First-principles data

rVV10 predicts that a neutral S-on-Te antisite defect (site 4 of 4) in Hf$_{4}$SSe$_{3}$Te$_{4}$ [Pm] (24-atom cell, chemical potentials of the pure elements) has a formation energy of -1.29 eV.

vdW-DF3-opt1 gives a neutral Cl-on-Cu antisite defect in Cu$_{4}$La$_{5}$P$_{4}$O$_{4}$Cl$_{2}$ [I4/mmm] (38-atom cell, chemical potentials of the pure elements) (remark: doubtful: it includes the strain energy of another functional's geometry) a formation energy of 0.31 eV.

MS-PBEl predicts that ordered Sr$_{0.5}$Ca$_{0.5}$Ga [Amm2] (remark: doubtful: it includes the strain energy of another functional's geometry) has a formation energy of -0.39 eV per atom.

optB88-vdW gives SrScCuTe3 [P21/m] (remark: doubtful: it includes the strain energy of another functional's geometry) a formation energy of -1.19 eV per atom.

DFT (PBEsol) predicts that Mn$_{2}$NbHf [Fm-3m] has an elastic Debye temperature of 366.2 K.

rVV10 predicts that a sheet of W2Mo3S2Se8 [Cm] (2 layers) (remark: doubtful) has an ionization energy of 5.24 eV.

HSE06 hybrid DFT gives a substitutional Cu impurity at the Zn site in InZn$_{2}$AgS$_{4}$ [I-42m] (sublattice concentration 1/10) a theoretical widest gap near the Fermi level of 1.266 eV, a theoretical gap between filled and empty levels of 0.646 eV, a net spin moment of the cell of 1 μB and a largest spin moment on one atom of 0.491 μB. When undoped Ag0.5In0.5ZnS2 (alloy) is measured, the optical gap is 1.95 eV (solid solution of ZnS and AgInS2).

B3PW91 predicts that a substitutional Hg impurity at the In site in ordered In$_{0.5}$Ga$_{0.5}$P [R-3m] (sublattice concentration 1/8) (remark: doubtful) has a net spin moment of the cell of 0.000 μB and a largest spin moment on one atom of 0.000 μB.

r2SCAN meta-GGA gives Cu$_{4}$Sr$_{4}$Si$_{7}$Ge [Cm] a density of states within about 0.4 eV of the Fermi level of 0.273 states/eV per atom and a highest zone-centre vibration of the computed cell of 400.4 cm⁻¹.

HISS gives the (001) surface of CsBH4 [F-43m] (7.2 Å film) an electron affinity of 0.64 eV.

r2SCAN meta-GGA predicts that the (110) surface of Ta2WMn [P4/mmm] (8.8 Å film) has a theoretical band gap of 0.00 eV.

HSE06 hybrid DFT gives a neutral As-on-Sn antisite in Y10Sn3As3 [P-62m] (32-atom cell) a density of states within about 0.4 eV of the Fermi level of 0.568 states/eV per atom.

MACE-MPA-0 (machine-learned potential) predicts that Al$_{5}$IrNiCo$_{2}$Pt [Cm] has a bulk modulus of 193 GPa.

r2SCAN meta-GGA gives a neutral vacancy on the Pd sublattice in PdRuV$_{6}$ [Pm-3] (32-site supercell) a mean outward shift of the defect site's first shell of neighbours of -0.024 Å and a largest shift of a host atom of 0.026 Å.

DFT (PBEsol) predicts that the (100) surface of CeOBiS$_{2}$ [P4/nmm] (thickness t = 8.0 Å) (remark: doubtful) has a density of states within about 0.2 eV of the Fermi level of 1.657 states/eV per atom.

HSE03 gives the (001) surface of AuMoV$_{2}$ [P4/nmm] (thickness t = 12.3 Å) a theoretical band gap of 0.00 eV.

DFT (PBEsol) predicts that a (0001) film of Mg3YCu3 (about 9 Å thick (on the ordered crystal's own axes), with Zn for the outermost Mg) has a work function of 3.92 eV.

r2SCAN+D4+SOC predicts that the (11-20) surface of ZnSrLiF$_{6}$ [P312] (thickness t = 10.3 Å) has a work function of 8.87 eV.

r2SCAN+D3(BJ) gives the (001) surface of Nb$_{2}$TaO$_{6}$ [P4$_{2}$/mnm] (thickness t = 8.7 Å) a density of states within about 0.2 eV of the Fermi level of 0.413 states/eV per atom.

r2SCAN+D3(BJ) gives a neutral Ti-on-Ta antisite defect (site 1 of 2) in TiTa$_{2}$Si$_{3}$C$_{6}$ [P3m1] (36-atom cell, chemical potentials of the pure elements) a formation energy of -0.69 eV.

DFT (PBEsol) gives the (11-20) surface of AlHf$_{4}$C$_{2}$Te [P-6m2] (thickness t = 5.0 Å) a surface energy of 2.12 J/m².

r2SCAN meta-GGA gives the (001) surface of SrCu2In5 [C2/m] (12.1 Å film) a work function of 4.28 eV.

r2SCAN meta-GGA gives VTi$_{3}$O$_{8}$ [C222] a magnetic moment of 0.08 μB per atom.

DFT-LDA predicts that Au substituting for Hg in AgHg2AlTe4 [I-42m] (1 in 8) has a theoretical gap between filled and empty levels of 0.000 eV.